Relaxed structures from a DFT study of an adlayer of atomic Si on Al/Cu-terminated η2-CuAl(001) (axes b < c < a)

They can include metastable forms and reference structures, such as a clean host or a free molecule. Learned potentials proposed many of the starting structures, and made any amorphous part.

A slab (Al60Cu55Si18), relaxed in rev-vdW-DF2 with the first 80 atoms held:
133
Lattice="11.861 0 0 -5.7262 10.3872 0 0 0 27.5" pbc="T T F"
Al 3.222 1.439 6
Cu 5.719 1.651 6.026
Al -0.295 3.516 6
Cu 2.202 3.728 6.026
Al 8.048 5.594 6
Cu -1.315 5.806 6.026
Al 4.531 7.671 6
Cu 7.028 7.883 6.026
Al 1.013 9.749 6
Cu 3.511 9.961 6.026
Al 8.217 1.863 6.053
Al 4.699 3.94 6.053
Al 1.182 6.018 6.053
Al -2.335 8.095 6.053
Al 6.008 10.173 6.053
Cu 1.074 1.818 7.314
Cu 9.417 3.895 7.314
Cu 5.9 5.973 7.314
Cu 2.382 8.05 7.314
Cu -1.135 10.128 7.314
Cu 10.333 1.429 7.399
Cu 6.815 3.507 7.399
Cu 3.298 5.584 7.399
Cu -0.219 7.662 7.399
Cu -3.737 9.739 7.399
Al 5.745 1.694 8.638
Al 2.228 3.772 8.638
Al -1.29 5.849 8.638
Al 7.054 7.926 8.638
Al 3.536 10.004 8.638
Al 2.954 0.985 8.86
Al -0.563 3.063 8.86
Al 7.78 5.14 8.86
Al 4.263 7.217 8.86
Al 0.745 9.295 8.86
Al 0.163 0.276 9.083
Al 8.507 2.353 9.083
Al 4.989 4.431 9.083
Al 1.472 6.508 9.083
Al -2.046 8.586 9.083
Cu 7.436 0.541 10.321
Cu 3.919 2.618 10.321
Cu 0.401 4.696 10.321
Cu -3.116 6.773 10.321
Cu 5.227 8.851 10.321
Cu 4.834 0.152 10.406
Cu 1.317 2.229 10.406
Cu -2.201 4.307 10.406
Cu 6.143 6.384 10.406
Cu 2.625 8.462 10.406
Al 9.552 0.107 11.668
Cu 0.189 0.319 11.694
Al 2.686 0.531 11.72
Al 6.035 2.185 11.668
Cu 8.532 2.397 11.694
Al -0.832 2.608 11.72
Al 2.517 4.262 11.668
Cu 5.015 4.474 11.694
Al 7.512 4.686 11.72
Al -1 6.34 11.668
Cu 1.497 6.551 11.694
Al 3.995 6.763 11.72
Al -4.518 8.417 11.668
Cu -2.02 8.629 11.694
Al 0.477 8.841 11.72
Cu 7.404 0.486 12.982
Cu 3.886 2.564 12.982
Cu 0.369 4.641 12.982
Cu -3.148 6.718 12.982
Cu 5.195 8.796 12.982
Cu 4.802 0.097 13.067
Cu 1.284 2.175 13.067
Cu -2.233 4.252 13.067
Cu 6.111 6.33 13.067
Cu 2.593 8.407 13.067
Al 0.214 0.362 14.305
Al 8.557 2.44 14.305
Al 5.04 4.517 14.305
Al 1.523 6.595 14.305
Al -1.995 8.672 14.305
Al 7.137 8.059 14.394
Al 5.788 1.73 14.543
Al 2.239 3.844 14.506
Al -1.244 5.934 14.482
Al 3.579 10.037 14.567
Al 2.969 1.023 14.714
Al 4.267 7.271 14.749
Al 0.755 9.312 14.735
Al -0.538 3.12 14.835
Al 7.851 5.144 14.769
Cu 4.143 2.969 15.985
Cu 3.199 5.47 16.003
Cu -3.829 9.611 15.952
Cu 7.661 0.924 16.072
Cu 6.7 3.349 16.128
Cu 0.66 5.063 16.107
Cu -2.919 7.155 16.13
Cu -0.322 7.489 16.054
Cu 10.263 1.245 16.153
Cu 5.444 9.203 16.177
Al 6.453 6.896 16.592
Al -1.524 5.341 17.195
Cu 0.696 9.444 17.228
Cu 3.064 1.093 17.252
Al 2.211 3.466 17.421
Cu 7.905 5.169 17.434
Al -1.842 9.122 17.389
Al 0.585 0.749 17.453
Al 5.563 1.408 17.542
Al 8.915 2.876 17.491
Cu -0.36 3.138 17.498
Al 1.682 6.977 17.526
Cu 4.217 7.276 17.526
Al 5.079 4.746 17.571
Al 3.196 9.651 17.555
Si 6.04 8.596 18.489
Si 7.913 7.109 18.836
Si 10.232 1.226 18.917
Si 6.998 3.442 18.975
Si 0.688 4.46 19.267
Si -0.229 8.354 19.298
Si 2.354 0.128 19.443
Si 3.715 1.967 19.475
Si 1.077 10.239 19.478
Si 3.191 7.648 19.714
Si 4.556 5.775 19.841
Si 2.891 4.066 20
Si -2.434 8.457 20.047
Si 1.071 6.629 20.105
Si -5.664 10.343 20.1
Si 6.897 5.456 20.25
Si 5.899 1.829 20.287
Si 3.261 9.97 20.302

A slab (Al60Cu55Si20), relaxed in rev-vdW-DF2 with the first 80 atoms held:
135
Lattice="11.861 0 0 -5.7262 10.3872 0 0 0 27.5" pbc="T T F"
Al 3.222 1.439 6
Cu 5.719 1.651 6.026
Al -0.295 3.516 6
Cu 2.202 3.728 6.026
Al 8.048 5.594 6
Cu -1.315 5.806 6.026
Al 4.531 7.671 6
Cu 7.028 7.883 6.026
Al 1.013 9.749 6
Cu 3.511 9.961 6.026
Al 8.217 1.863 6.053
Al 4.699 3.94 6.053
Al 1.182 6.018 6.053
Al -2.335 8.095 6.053
Al 6.008 10.173 6.053
Cu 1.074 1.818 7.314
Cu 9.417 3.895 7.314
Cu 5.9 5.973 7.314
Cu 2.382 8.05 7.314
Cu -1.135 10.128 7.314
Cu 10.333 1.429 7.399
Cu 6.815 3.507 7.399
Cu 3.298 5.584 7.399
Cu -0.219 7.662 7.399
Cu -3.737 9.739 7.399
Al 5.745 1.694 8.638
Al 2.228 3.772 8.638
Al -1.29 5.849 8.638
Al 7.054 7.926 8.638
Al 3.536 10.004 8.638
Al 2.954 0.985 8.86
Al -0.563 3.063 8.86
Al 7.78 5.14 8.86
Al 4.263 7.217 8.86
Al 0.745 9.295 8.86
Al 0.163 0.276 9.083
Al 8.507 2.353 9.083
Al 4.989 4.431 9.083
Al 1.472 6.508 9.083
Al -2.046 8.586 9.083
Cu 7.436 0.541 10.321
Cu 3.919 2.618 10.321
Cu 0.401 4.696 10.321
Cu -3.116 6.773 10.321
Cu 5.227 8.851 10.321
Cu 4.834 0.152 10.406
Cu 1.317 2.229 10.406
Cu -2.201 4.307 10.406
Cu 6.143 6.384 10.406
Cu 2.625 8.462 10.406
Al 9.552 0.107 11.668
Cu 0.189 0.319 11.694
Al 2.686 0.531 11.72
Al 6.035 2.185 11.668
Cu 8.532 2.397 11.694
Al -0.832 2.608 11.72
Al 2.517 4.262 11.668
Cu 5.015 4.474 11.694
Al 7.512 4.686 11.72
Al -1 6.34 11.668
Cu 1.497 6.551 11.694
Al 3.995 6.763 11.72
Al -4.518 8.417 11.668
Cu -2.02 8.629 11.694
Al 0.477 8.841 11.72
Cu 7.404 0.486 12.982
Cu 3.886 2.564 12.982
Cu 0.369 4.641 12.982
Cu -3.148 6.718 12.982
Cu 5.195 8.796 12.982
Cu 4.802 0.097 13.067
Cu 1.284 2.175 13.067
Cu -2.233 4.252 13.067
Cu 6.111 6.33 13.067
Cu 2.593 8.407 13.067
Al 0.214 0.362 14.305
Al 8.557 2.44 14.305
Al 5.04 4.517 14.305
Al 1.523 6.595 14.305
Al -1.995 8.672 14.305
Al 7.148 8.073 14.387
Al 5.769 1.73 14.53
Al 2.259 3.853 14.511
Al -1.262 5.922 14.516
Al 3.581 10.04 14.576
Al 2.98 1.049 14.737
Al 4.249 7.265 14.73
Al 0.753 9.309 14.736
Al -0.527 3.093 14.821
Al 7.838 5.141 14.752
Cu 7.649 0.915 16.046
Cu 6.689 3.351 16.03
Cu 3.215 5.449 16.049
Cu -3.796 9.621 15.955
Cu 4.159 2.992 16.066
Cu 0.633 5.078 16.095
Cu -0.3 7.484 16.066
Cu 5.487 9.237 16.144
Cu 10.243 1.229 16.204
Cu -2.945 7.172 16.176
Al 6.414 6.854 16.522
Cu 0.728 9.446 17.244
Cu 3.131 1.089 17.279
Al 8.864 2.929 17.343
Al -1.577 5.467 17.307
Al 0.667 0.793 17.435
Cu -0.427 3.137 17.381
Al 2.108 3.397 17.38
Cu 4.213 7.376 17.375
Al -1.788 9.125 17.406
Cu 7.744 5.101 17.47
Al 3.215 9.682 17.538
Al 5.672 1.472 17.561
Al 5.144 4.76 17.573
Al 1.731 6.957 17.588
Si 6.133 8.588 18.4
Si -3.801 7.167 18.665
Si 10.398 1.158 18.882
Si -0.078 8.333 19.294
Si 1.235 4.668 19.412
Si 2.525 0.068 19.456
Si 3.822 1.975 19.476
Si 7.54 3.367 19.534
Si -1.071 4.51 19.469
Si 1.26 10.21 19.496
Si 3.539 7.626 19.641
Si 4.633 5.564 19.918
Si 6.979 5.549 20.048
Si -2.296 8.367 20.068
Si -5.533 10.257 20.067
Si 1.4 6.837 20.246
Si 6.008 1.772 20.264
Si 3.482 9.911 20.319
Si 9.607 2.734 20.467
Si 3.093 3.889 20.581

A slab (Al60Cu55Si20), relaxed in rev-vdW-DF2 with the first 80 atoms held:
135
Lattice="11.861 0 0 -5.7262 10.3872 0 0 0 27.5" pbc="T T F"
Al 3.222 1.439 6
Cu 5.719 1.651 6.026
Al -0.295 3.516 6
Cu 2.202 3.728 6.026
Al 8.048 5.594 6
Cu -1.315 5.806 6.026
Al 4.531 7.671 6
Cu 7.028 7.883 6.026
Al 1.013 9.749 6
Cu 3.511 9.961 6.026
Al 8.217 1.863 6.053
Al 4.699 3.94 6.053
Al 1.182 6.018 6.053
Al -2.335 8.095 6.053
Al 6.008 10.173 6.053
Cu 1.074 1.818 7.314
Cu 9.417 3.895 7.314
Cu 5.9 5.973 7.314
Cu 2.382 8.05 7.314
Cu -1.135 10.128 7.314
Cu 10.333 1.429 7.399
Cu 6.815 3.507 7.399
Cu 3.298 5.584 7.399
Cu -0.219 7.662 7.399
Cu -3.737 9.739 7.399
Al 5.745 1.694 8.638
Al 2.228 3.772 8.638
Al -1.29 5.849 8.638
Al 7.054 7.926 8.638
Al 3.536 10.004 8.638
Al 2.954 0.985 8.86
Al -0.563 3.063 8.86
Al 7.78 5.14 8.86
Al 4.263 7.217 8.86
Al 0.745 9.295 8.86
Al 0.163 0.276 9.083
Al 8.507 2.353 9.083
Al 4.989 4.431 9.083
Al 1.472 6.508 9.083
Al -2.046 8.586 9.083
Cu 7.436 0.541 10.321
Cu 3.919 2.618 10.321
Cu 0.401 4.696 10.321
Cu -3.116 6.773 10.321
Cu 5.227 8.851 10.321
Cu 4.834 0.152 10.406
Cu 1.317 2.229 10.406
Cu -2.201 4.307 10.406
Cu 6.143 6.384 10.406
Cu 2.625 8.462 10.406
Al 9.552 0.107 11.668
Cu 0.189 0.319 11.694
Al 2.686 0.531 11.72
Al 6.035 2.185 11.668
Cu 8.532 2.397 11.694
Al -0.832 2.608 11.72
Al 2.517 4.262 11.668
Cu 5.015 4.474 11.694
Al 7.512 4.686 11.72
Al -1 6.34 11.668
Cu 1.497 6.551 11.694
Al 3.995 6.763 11.72
Al -4.518 8.417 11.668
Cu -2.02 8.629 11.694
Al 0.477 8.841 11.72
Cu 7.404 0.486 12.982
Cu 3.886 2.564 12.982
Cu 0.369 4.641 12.982
Cu -3.148 6.718 12.982
Cu 5.195 8.796 12.982
Cu 4.802 0.097 13.067
Cu 1.284 2.175 13.067
Cu -2.233 4.252 13.067
Cu 6.111 6.33 13.067
Cu 2.593 8.407 13.067
Al 0.214 0.362 14.305
Al 8.557 2.44 14.305
Al 5.04 4.517 14.305
Al 1.523 6.595 14.305
Al -1.995 8.672 14.305
Al -1.216 5.953 14.419
Al 7.094 8.054 14.415
Al 2.286 3.787 14.535
Al 3.575 10.094 14.537
Al 5.771 1.732 14.557
Al 7.787 5.158 14.744
Al 0.78 9.334 14.734
Al 2.987 1.01 14.785
Al -0.574 3.072 14.799
Al 4.295 7.235 14.752
Cu -2.889 7.14 15.937
Cu 0.66 5.021 15.966
Cu 3.18 5.418 16.049
Cu -0.282 7.512 15.988
Cu -3.852 9.592 15.988
Cu 7.594 0.942 16.108
Cu 4.187 2.95 16.138
Cu 6.725 3.358 16.081
Cu 5.395 9.247 16.11
Cu 10.181 1.279 16.233
Al 6.751 7.394 17.004
Al -1.456 5.444 17.066
Cu 4.201 7.318 17.245
Cu 0.651 9.444 17.236
Cu 3.014 1.043 17.345
Cu -0.352 3.106 17.327
Cu 7.9 5.279 17.264
Al 3.124 9.567 17.35
Al 2.127 3.49 17.449
Al 5.276 4.935 17.421
Al -1.808 8.983 17.413
Al 0.462 0.721 17.493
Al 8.735 2.906 17.534
Al 1.637 6.975 17.563
Al 5.59 1.411 17.752
Si 5.537 8.206 19.049
Si 9.849 0.865 19.061
Si -2.553 4.931 19.259
Si -0.314 6.027 19.343
Si 7.428 6.535 19.373
Si 0.394 3.781 19.491
Si -3.707 10.375 19.489
Si 3.458 1.774 19.635
Si 3.375 7.298 19.596
Si 0.47 9.528 19.584
Si -2.741 8.23 19.653
Si 6.782 2.87 19.811
Si 5.681 4.946 19.902
Si 2.64 3.92 19.995
Si 2.767 9.546 20.145
Si 5.923 10.252 20.2
Si 9.083 2.779 20.255
Si 5.489 1.151 20.559
Si -0.722 7.855 20.782
Si 3.805 5.564 21.228

A slab (Al60Cu55Si20), relaxed in rev-vdW-DF2 with the first 80 atoms held:
135
Lattice="11.861 0 0 -5.7262 10.3872 0 0 0 27.5" pbc="T T F"
Al 3.222 1.439 6
Cu 5.719 1.651 6.026
Al -0.295 3.516 6
Cu 2.202 3.728 6.026
Al 8.048 5.594 6
Cu -1.315 5.806 6.026
Al 4.531 7.671 6
Cu 7.028 7.883 6.026
Al 1.013 9.749 6
Cu 3.511 9.961 6.026
Al 8.217 1.863 6.053
Al 4.699 3.94 6.053
Al 1.182 6.018 6.053
Al -2.335 8.095 6.053
Al 6.008 10.173 6.053
Cu 1.074 1.818 7.314
Cu 9.417 3.895 7.314
Cu 5.9 5.973 7.314
Cu 2.382 8.05 7.314
Cu -1.135 10.128 7.314
Cu 10.333 1.429 7.399
Cu 6.815 3.507 7.399
Cu 3.298 5.584 7.399
Cu -0.219 7.662 7.399
Cu -3.737 9.739 7.399
Al 5.745 1.694 8.638
Al 2.228 3.772 8.638
Al -1.29 5.849 8.638
Al 7.054 7.926 8.638
Al 3.536 10.004 8.638
Al 2.954 0.985 8.86
Al -0.563 3.063 8.86
Al 7.78 5.14 8.86
Al 4.263 7.217 8.86
Al 0.745 9.295 8.86
Al 0.163 0.276 9.083
Al 8.507 2.353 9.083
Al 4.989 4.431 9.083
Al 1.472 6.508 9.083
Al -2.046 8.586 9.083
Cu 7.436 0.541 10.321
Cu 3.919 2.618 10.321
Cu 0.401 4.696 10.321
Cu -3.116 6.773 10.321
Cu 5.227 8.851 10.321
Cu 4.834 0.152 10.406
Cu 1.317 2.229 10.406
Cu -2.201 4.307 10.406
Cu 6.143 6.384 10.406
Cu 2.625 8.462 10.406
Al 9.552 0.107 11.668
Cu 0.189 0.319 11.694
Al 2.686 0.531 11.72
Al 6.035 2.185 11.668
Cu 8.532 2.397 11.694
Al -0.832 2.608 11.72
Al 2.517 4.262 11.668
Cu 5.015 4.474 11.694
Al 7.512 4.686 11.72
Al -1 6.34 11.668
Cu 1.497 6.551 11.694
Al 3.995 6.763 11.72
Al -4.518 8.417 11.668
Cu -2.02 8.629 11.694
Al 0.477 8.841 11.72
Cu 7.404 0.486 12.982
Cu 3.886 2.564 12.982
Cu 0.369 4.641 12.982
Cu -3.148 6.718 12.982
Cu 5.195 8.796 12.982
Cu 4.802 0.097 13.067
Cu 1.284 2.175 13.067
Cu -2.233 4.252 13.067
Cu 6.111 6.33 13.067
Cu 2.593 8.407 13.067
Al 0.214 0.362 14.305
Al 8.557 2.44 14.305
Al 5.04 4.517 14.305
Al 1.523 6.595 14.305
Al -1.995 8.672 14.305
Al 5.757 1.733 14.541
Al 2.244 3.807 14.533
Al -1.24 5.931 14.459
Al 7.08 7.955 14.525
Al 3.577 10.035 14.546
Al 2.973 1.01 14.731
Al 4.266 7.232 14.725
Al 0.756 9.309 14.714
Al -0.568 3.107 14.807
Al 7.817 5.194 14.811
Cu 7.678 0.884 16.004
Cu -0.355 7.522 16.006
Cu 5.46 9.228 16.04
Cu -3.804 9.557 16.005
Cu 4.133 3.032 16.065
Cu 6.721 3.347 16.082
Cu 0.631 5.05 16.053
Cu 3.129 5.436 16.063
Cu -2.919 7.187 16.095
Cu 10.257 1.227 16.167
Cu 3.177 1.055 17.234
Al -1.537 5.439 17.194
Cu 4.193 7.408 17.223
Cu 0.77 9.437 17.236
Al 0.697 0.788 17.345
Al 8.86 2.978 17.316
Al 5.249 5.197 17.286
Al 5.643 1.392 17.436
Cu -0.388 3.159 17.4
Cu 7.847 5.395 17.408
Al 1.617 7.046 17.427
Al -1.792 9.039 17.509
Al 3.295 9.668 17.519
Al 2.098 3.407 17.568
Al 6.697 7.72 17.552
Si 6.638 3.66 18.564
Si 10.445 1.285 18.737
Si 3.193 5.916 19.174
Si 7.09 0.027 19.386
Si 3.944 2.118 19.352
Si -0.515 4.957 19.445
Si 0.118 8.487 19.396
Si 2.691 0.208 19.478
Si -3.63 7.104 19.519
Si 4.333 7.967 19.547
Si 8.979 4.91 19.666
Si 0.386 2.839 19.819
Si 0.406 0.152 19.95
Si 8.656 2.557 19.963
Si 2.589 3.813 20.148
Si 1.089 6.532 20.142
Si -2.03 8.647 20.239
Si 3.567 10.136 20.249
Si 6.175 2.026 20.265
Si 6.421 8.207 20.488

A slab (Al60Cu55Si20), relaxed in rev-vdW-DF2 with the first 80 atoms held:
135
Lattice="11.861 0 0 -5.7262 10.3872 0 0 0 27.5" pbc="T T F"
Al 3.222 1.439 6
Cu 5.719 1.651 6.026
Al -0.295 3.516 6
Cu 2.202 3.728 6.026
Al 8.048 5.594 6
Cu -1.315 5.806 6.026
Al 4.531 7.671 6
Cu 7.028 7.883 6.026
Al 1.013 9.749 6
Cu 3.511 9.961 6.026
Al 8.217 1.863 6.053
Al 4.699 3.94 6.053
Al 1.182 6.018 6.053
Al -2.335 8.095 6.053
Al 6.008 10.173 6.053
Cu 1.074 1.818 7.314
Cu 9.417 3.895 7.314
Cu 5.9 5.973 7.314
Cu 2.382 8.05 7.314
Cu -1.135 10.128 7.314
Cu 10.333 1.429 7.399
Cu 6.815 3.507 7.399
Cu 3.298 5.584 7.399
Cu -0.219 7.662 7.399
Cu -3.737 9.739 7.399
Al 5.745 1.694 8.638
Al 2.228 3.772 8.638
Al -1.29 5.849 8.638
Al 7.054 7.926 8.638
Al 3.536 10.004 8.638
Al 2.954 0.985 8.86
Al -0.563 3.063 8.86
Al 7.78 5.14 8.86
Al 4.263 7.217 8.86
Al 0.745 9.295 8.86
Al 0.163 0.276 9.083
Al 8.507 2.353 9.083
Al 4.989 4.431 9.083
Al 1.472 6.508 9.083
Al -2.046 8.586 9.083
Cu 7.436 0.541 10.321
Cu 3.919 2.618 10.321
Cu 0.401 4.696 10.321
Cu -3.116 6.773 10.321
Cu 5.227 8.851 10.321
Cu 4.834 0.152 10.406
Cu 1.317 2.229 10.406
Cu -2.201 4.307 10.406
Cu 6.143 6.384 10.406
Cu 2.625 8.462 10.406
Al 9.552 0.107 11.668
Cu 0.189 0.319 11.694
Al 2.686 0.531 11.72
Al 6.035 2.185 11.668
Cu 8.532 2.397 11.694
Al -0.832 2.608 11.72
Al 2.517 4.262 11.668
Cu 5.015 4.474 11.694
Al 7.512 4.686 11.72
Al -1 6.34 11.668
Cu 1.497 6.551 11.694
Al 3.995 6.763 11.72
Al -4.518 8.417 11.668
Cu -2.02 8.629 11.694
Al 0.477 8.841 11.72
Cu 7.404 0.486 12.982
Cu 3.886 2.564 12.982
Cu 0.369 4.641 12.982
Cu -3.148 6.718 12.982
Cu 5.195 8.796 12.982
Cu 4.802 0.097 13.067
Cu 1.284 2.175 13.067
Cu -2.233 4.252 13.067
Cu 6.111 6.33 13.067
Cu 2.593 8.407 13.067
Al 0.214 0.362 14.305
Al 8.557 2.44 14.305
Al 5.04 4.517 14.305
Al 1.523 6.595 14.305
Al -1.995 8.672 14.305
Al 7.146 8.082 14.395
Al 5.76 1.744 14.517
Al 2.265 3.825 14.517
Al -1.242 5.949 14.479
Al 3.588 10.013 14.58
Al 4.281 7.252 14.725
Al 0.739 9.284 14.726
Al 2.985 1.055 14.754
Al -0.545 3.092 14.802
Al 7.832 5.156 14.764
Cu 7.646 0.903 15.977
Cu 6.669 3.374 15.998
Cu 0.634 5.006 16.032
Cu 3.21 5.429 16.038
Cu -3.771 9.626 15.967
Cu 10.239 1.264 16.114
Cu 4.144 3.016 16.111
Cu -2.933 7.179 16.168
Cu -0.325 7.415 16.194
Cu 5.511 9.297 16.216
Al 6.506 6.97 16.614
Al -1.671 5.217 17.077
Cu 0.758 9.43 17.181
Cu 3.103 1.132 17.313
Cu 4.232 7.402 17.259
Al 8.704 2.771 17.39
Cu -0.489 3.053 17.43
Al -1.728 9.19 17.416
Al 0.625 0.767 17.513
Al 5.678 1.422 17.484
Al 2.066 3.432 17.482
Cu 7.752 5.092 17.476
Al 1.839 6.995 17.504
Al 3.227 9.781 17.538
Al 5.173 4.824 17.56
Si 5.979 8.555 18.568
Si -0.607 7.104 18.719
Si -3.924 7.144 18.811
Si 10.597 1.395 19.301
Si -0.786 4.577 19.342
Si 2.662 0.027 19.44
Si 1.233 9.854 19.428
Si 3.925 1.985 19.541
Si 1.506 4.968 19.501
Si 3.754 7.688 19.59
Si 7.787 3.263 19.734
Si 6.886 5.392 19.952
Si 4.576 5.489 19.981
Si -2.228 8.265 20.034
Si 6.177 1.587 20.076
Si 1.364 7.311 20.091
Si -5.349 10.27 20.133
Si 3.47 10.005 20.223
Si 9.907 3.127 20.818
Si 3.105 3.828 20.766

A slab (Al60Cu55Si21), relaxed in rev-vdW-DF2 with the first 80 atoms held:
136
Lattice="11.861 0 0 -5.7262 10.3872 0 0 0 27.5" pbc="T T F"
Al 3.222 1.439 6
Cu 5.719 1.651 6.026
Al -0.295 3.516 6
Cu 2.202 3.728 6.026
Al 8.048 5.594 6
Cu -1.315 5.806 6.026
Al 4.531 7.671 6
Cu 7.028 7.883 6.026
Al 1.013 9.749 6
Cu 3.511 9.961 6.026
Al 8.217 1.863 6.053
Al 4.699 3.94 6.053
Al 1.182 6.018 6.053
Al -2.335 8.095 6.053
Al 6.008 10.173 6.053
Cu 1.074 1.818 7.314
Cu 9.417 3.895 7.314
Cu 5.9 5.973 7.314
Cu 2.382 8.05 7.314
Cu -1.135 10.128 7.314
Cu 10.333 1.429 7.399
Cu 6.815 3.507 7.399
Cu 3.298 5.584 7.399
Cu -0.219 7.662 7.399
Cu -3.737 9.739 7.399
Al 5.745 1.694 8.638
Al 2.228 3.772 8.638
Al -1.29 5.849 8.638
Al 7.054 7.926 8.638
Al 3.536 10.004 8.638
Al 2.954 0.985 8.86
Al -0.563 3.063 8.86
Al 7.78 5.14 8.86
Al 4.263 7.217 8.86
Al 0.745 9.295 8.86
Al 0.163 0.276 9.083
Al 8.507 2.353 9.083
Al 4.989 4.431 9.083
Al 1.472 6.508 9.083
Al -2.046 8.586 9.083
Cu 7.436 0.541 10.321
Cu 3.919 2.618 10.321
Cu 0.401 4.696 10.321
Cu -3.116 6.773 10.321
Cu 5.227 8.851 10.321
Cu 4.834 0.152 10.406
Cu 1.317 2.229 10.406
Cu -2.201 4.307 10.406
Cu 6.143 6.384 10.406
Cu 2.625 8.462 10.406
Al 9.552 0.107 11.668
Cu 0.189 0.319 11.694
Al 2.686 0.531 11.72
Al 6.035 2.185 11.668
Cu 8.532 2.397 11.694
Al -0.832 2.608 11.72
Al 2.517 4.262 11.668
Cu 5.015 4.474 11.694
Al 7.512 4.686 11.72
Al -1 6.34 11.668
Cu 1.497 6.551 11.694
Al 3.995 6.763 11.72
Al -4.518 8.417 11.668
Cu -2.02 8.629 11.694
Al 0.477 8.841 11.72
Cu 7.404 0.486 12.982
Cu 3.886 2.564 12.982
Cu 0.369 4.641 12.982
Cu -3.148 6.718 12.982
Cu 5.195 8.796 12.982
Cu 4.802 0.097 13.067
Cu 1.284 2.175 13.067
Cu -2.233 4.252 13.067
Cu 6.111 6.33 13.067
Cu 2.593 8.407 13.067
Al 0.214 0.362 14.305
Al 8.557 2.44 14.305
Al 5.04 4.517 14.305
Al 1.523 6.595 14.305
Al -1.995 8.672 14.305
Al -1.176 6.016 14.381
Al 7.111 8.068 14.402
Al 2.272 3.83 14.543
Al 5.762 1.698 14.552
Al 3.583 10.096 14.602
Al 7.719 5.184 14.673
Al 2.984 1.012 14.779
Al -0.476 2.998 14.767
Al 4.325 7.26 14.782
Al 0.762 9.314 14.754
Cu 6.666 3.37 15.979
Cu -2.856 7.071 15.958
Cu -3.838 9.584 16.017
Cu 7.585 0.916 16.081
Cu 4.174 2.939 16.091
Cu 0.625 5.072 16.064
Cu 3.213 5.446 16.061
Cu -0.304 7.483 16.074
Cu 5.408 9.305 16.184
Cu 10.117 1.396 16.378
Al -1.991 4.511 16.378
Al 6.771 7.395 16.953
Cu 7.743 5.23 17.21
Cu 3.141 1.011 17.347
Cu 4.27 7.354 17.313
Cu 0.619 9.458 17.261
Al 0.541 0.773 17.498
Cu -0.212 3.145 17.468
Al 2.212 3.499 17.49
Al 5.233 4.899 17.481
Al 1.808 7.109 17.48
Al -1.859 8.882 17.521
Al 3.114 9.608 17.479
Al 5.652 1.444 17.817
Al 8.266 2.696 17.773
Si -0.377 5.708 18.163
Si -2.486 4.918 18.915
Si 10.075 0.965 19.028
Si 5.745 8.266 19.049
Si 7.549 6.544 19.334
Si 2.244 0.011 19.408
Si 0.806 9.811 19.59
Si 3.684 1.803 19.657
Si 3.589 7.364 19.685
Si 0.428 3.835 19.776
Si 2.83 3.972 19.909
Si 5.897 4.928 19.929
Si -0.489 7.904 19.899
Si 7 2.858 20.027
Si 1.141 6.216 19.966
Si -2.756 8.219 20.008
Si 9.391 2.941 20.246
Si 6.152 10.311 20.198
Si 3.059 9.643 20.287
Si 5.612 1.182 20.825
Si 3.999 5.556 21.241
